First-principles data

We ran HSE06 on a random alloy of MgSiP0.733As1.267 [I-42d] and found that its calculated SOC-corrected band gap is 1.80 eV and its calculated band gap bowing parameter is 0.22 eV. We ran HSE06 on a randomly substituted solid solution of BeSe0.754Te0.246 [F-43m, cubic] and found that its calculated SOC-corrected band gap is 2.88 eV, its calculated band gap bowing parameter is 1.22 eV and its SOC-corrected bandgap bowing parameter is 1.28 eV. When Re2N [P63/mmc] is calculated with r2SCAN, the calculated SOC-corrected band gap is 0.00 eV. We ran HSE06 on a randomly substituted solid solution of Cu0.633Ag0.367GaO2 [R-3m, rhombohedral] and found that its calculated SOC-corrected band gap is 2.20 eV, its lowest direct bandgap Eg^dir at the computed k-points is 3.52 eV and its calculated band gap bowing parameter is 0.48 eV.